Simulation summary

Calculations on a two-atom system of uncharged Ta and Hg in free space (lowest electronic state found, spin-unrestricted) with scalar-relativistic r2SCAN yield a net unpaired electron count at an internuclear distance of 1.6 Å of 5, a net unpaired electron count at an internuclear distance of 1.8 Å of 5, a net unpaired electron count at an internuclear distance of 2 Å of 5, a net unpaired electron count at an internuclear distance of 2.2 Å of 5, a net unpaired electron count at an internuclear distance of 2.4 Å of 5 and a net unpaired electron count at an internuclear distance of 2.6 Å of 5.